Simulation summary

r²SCAN+rVV10 predicts that V3Te2Se (Pmmn) has a ρ_calc of 5.59 g/cm3, an energy relative to competing phases of 334 meV atom⁻¹ and a cohesive energy (E_coh) of 4.19 eV atom⁻¹.
DFT (r2SCAN) predicts that VMoC (P4/nmm) has a ρ_calc of 7.63 g/cm3, an energy relative to competing phases of 132 meV atom⁻¹, a cohesive energy (E_coh) of 6.27 eV atom⁻¹ and a density of states at the Fermi energy of 0.55 per eV per atom.